1. Pt1 Y2 in Pnma, orthorhombic, (100) surface plane, top layer Y, then Y and Pt: r2SCAN tensile surface stress τ averaged over in-plane directions 2.1 N/m
2. cubic GaN, N antisite on the Ga site, at the chemical potential limit most favorable to the defect: r2SCAN with HSE06 band edges defect formation energy of the +1 charge state for EF at the valence band edge 7.45 eV, defect formation energy of the 0 charge state for EF at the valence band edge 8.94 eV, defect formation energy of the -1 charge state for EF at the valence band edge 11.37 eV, defect formation energy of the -2 charge state for EF at the valence band edge 15.17 eV
3. wurtzite GaSb, Sb self-interstitial: r2SCAN+rVV10 with HSE06 band edges (+1/0) charge transition level above the VBM 0.23 eV, (+1/0) charge transition level below the CBM 0.51 eV, (0/−1) charge transition level above the VBM 0.60 eV, (0/−1) charge transition level below the CBM 0.14 eV
4. Na14Mg2Te9 in P-3, Mg on Na's site, site 2c at 0 0 0.25, in the growth that favours it most: r2SCAN+rVV10 with HSE06 band edges (remark: further charges may be stable) formation energy ΔEf with the Fermi level at the center of the bandgap -0.27 eV
5. Ag1 Hf1 O5 P1 in C2/c, monoclinic, (110) surface plane, top layer Ag (out of AgP), then O, P (out of AgP) and O, from the bulk band edges: HSE06 ionization potential (IP) 7.16 eV
6. K2PdSe2 in Immm, (001) surface, ending in K over PdSe2, from the bulk band edges: HSE06 electron affinity 1.19 eV
7. ordered Ga0.2Al0.8P in Imm2, orthorhombic, (010) surface plane, top layer AlP, then AlP and GaP, from the bulk band edges: r2SCAN ionization potential (IP) 5.85 eV
8. C7H3AgN2O6 in P21/c, (010) surface, ending in O over ON: r2SCAN+rVV10 tensile surface stress τ averaged over in-plane directions 0.0 N/m